First-principles data

crystal & symmetry & system & method & remark & aluminum-27 A-tensor principal value closest to zero [MHz] & ²⁷Al principal hyperfine constant Aii (middle in magnitude) [MHz] & largest-magnitude principal value of the ²⁷Al hyperfine tensor [MHz] \\
\hline
o-HfO₂ & Pca2₁ & aluminum-tantalum pair (Al_Hf–Ta_Hf), charge -1, spin 1/2, about C1 symmetry, nucleus: Al with 6 O at 1.89 to 2.10 Å, part of the defect, 3.73 Å from the atom with the most spin & HSE06 & the electron may be partly the host's own; the isotropic part lacks core polarization & -0.21 & -0.27 & 0.90 \\
wurtzite AlN & P63mc & Zr on Al's site next to a vacancy of Al, charge +1, spin 3/2, about Cs symmetry, nucleus: Al with 4 N at 1.88 to 1.89 Å, 1.89 Å from the atom with the most spin, mean of 2 alike & HSE06 & the ground state is unsure; the isotropic part lacks core polarization & -7.54 & -8.85 & -9.04 \\
α-Al₂O₃ & - & hafnium-vacancy pair (Hf_Al–V_Al), charge -3, spin 1/2, about C1 symmetry, nucleus: Al with 6 O at 1.83 to 1.99 Å, 2.92 Å from the atom with the most spin & HSE06 & the isotropic part lacks core polarization & 17.6 & 18.2 & 19.5 \\
quartz (SiO₂) & P3₂21 & aluminum-sulfur pair (Al_Si–S_O), charge 0, spin 1/2, about C1 symmetry, nucleus: Al with 3 O at 1.69 to 1.71 Å and 1 S at 2.33 Å, part of the defect, 2.33 Å from the atom with the most spin & HSE06 & the isotropic part lacks core polarization & -13.3 & -13.6 & -13.9 \\
cubic Y2O3 & Ia-3 & Al on Y's site next to N on O's site, charge +2, spin 1/2, on the Y site with 6 O at a mean 2.28 Å, about C1 symmetry, nucleus: Al with 3 O at 1.78 to 1.81 Å and 1 N at 1.92 Å, part of the defect, 1.92 Å from the atom with the most spin & HSE06 & the isotropic part lacks core polarization & -25.9 & -26.8 & -28.2 \\
ordered Hf₀.₅Zr₀.₅O₂ & Pc & aluminum-lanthanum pair (Al_Hf–La_Zr), polar orthorhombic phase, Hf and Zr in alternate (001) planes, charge -1, spin 1/2, about C1 symmetry, nucleus: Al with 5 O at 1.84 to 1.98 Å, part of the defect, 1.87 Å from the atom with the most spin & HSE06 & this charge is never the stable one; the isotropic part lacks core polarization & -8.36 & -11.1 & -11.6 \\
sinoite (Si₂N₂O) & - & aluminum-phosphorus pair (Al_Si–P_Si), charge -1, spin 1/2, about C1 symmetry, nucleus: Al with 1 O at 1.78 Å and 3 N at 1.82 to 1.84 Å, part of the defect, 2.9 Å from the atom with the most spin & HSE06 & this charge is never the stable one; the isotropic part lacks core polarization & -9.21 & -9.99 & -10.4 \\